compound & system & method & remark & core-level N 1s binding-energy shift (relative to N bonded to H and 2 C in gaseous HNEt2) [eV] \\
\hline
α-cristobalite SiO$_{2}$(101) with 4.9 Q³ silanols/nm² & N atom (in C4H12N, which has no bond to the surface; bonded to 2 H and 2 C; donating 2 H bonds to O) of reacted HNEt2 (turned into C4H12N (with H from the slab, with no bond to the surface)), surface concentration Γ = 0.61 nm⁻² & PBEsol ΔSCF on r2SCAN+rVV10 geometries & not checked against measurements; other products may be lower & 2.19 \\